Computed values

second transition state in the aqueous cleavage of the Si-F bond of Si(OH)3-F by acid hydrolysis with H3O⁺, 2 further explicit waters, etchant at 1 mol/L, associative path; at this point: Si-F breaks and 2 H transfers
functional: ωB97M-V/SMD//B3LYP-D4
Si(central)–F(leaving) Wiberg index: 0.19
partial charge on the central Si from IAO population analysis: 1.95 e
IAO partial charge of the leaving fluorine atom: -0.54 e